compound  symmetry  system  method  remark  net magnetization [μB/atom]  experiment
Ti2CoPd  P4/mmm, #123  -  DFT (PBEsol)  -  0.06  -
Fe2BiSbO8  Immm, #71  -  HSE12  not the ground state  0.83  -
(100)-oriented InCrO3 surface  Pnma, #62  5.4 Å thick layer  HISS  not the ground state  0.60  -
SmCsSe2  R-3m, #166  -  DFT (r2SCAN)  -  1.25  -
Fe2Ir5Ni2  C2/m, #12  -  OFR2  not the ground state  0.77  -
Co3Si2Ge  P-3m1  -  MS2  -  0.46  -
Pt6Cu5Sb  -  (001) film, ~12 Å thick, indexed on the ordered crystal's axes, outermost Cu replaced by Ni  hybrid DFT (HSE06)  -  0.22  -
HoCd2  P6/mmm, #191  -  DFT (PBEsol)  -  1.22  -
(100)-oriented orthorhombic gadolinium indate surface  -  8.8 Å thick layer  DFT (r2SCAN)  -  1.40  -
(010)-oriented MnFeB2 surface  Amm2, #38  7.2 Å thick layer  hybrid DFT (HSE06)  -  1.36  -
NdNi2Sb2  P4/nmm, #129  -  PBEsol+SOC  -  0.67  -
(110)-oriented Cr5Ir surface  P4/mmm, #123  4.0 Å thick layer  DFT (r2SCAN)  doubtful  0.44  -
dicobalt germanide (Co2Ge)  Pnma, #62  -  r2SCAN+rVV10  -  0.57  -
CrAsTe  P2_13, #198  -  DFT-LDA  -  1.00  -
(100)-oriented Co3PtPd2 surface  C2/m, #12  5.5 Å thick layer  HSE12s  -  1.37  -
Ni5Ge  Cmmm  (100) surface, 7.1 Å film  DFT (PBEsol)  -  0.17  -
CoPd3  R-3m  -  GAM  -  0.75  CoPd3 (phase not stated): saturation moment per atom = 0.84 μB
(110)-oriented K2MnH6 surface  Fm-3m, #225  8.6 Å thick layer  DFT (r2SCAN)  -  0.33  -
CuCo3Al2  P4/mmm  -  HSE12s  doubtful: the cell isn't fully relaxed  0.85  -
MnNi5Al2  I4/mmm, #139  -  DFT-LDA  -  0.50  -
(110)-oriented Co2Pt2NiAl surface  P4mm, #99  3.8 Å thick layer  DFT (r2SCAN)  doubtful  0.83  -
HfTi2VO8  Immm, #71  -  DFT (r2SCAN)  -  0.08  -
(110)-oriented VCo2Ga3 surface  P4/mmm, #123  5.9 Å thick layer  DFT (PBEsol)  doubtful  0.20  -
(100)-oriented Mn3Co surface  I4/mmm, #139  6.9 Å thick layer  DFT (PBEsol)  doubtful  1.20  -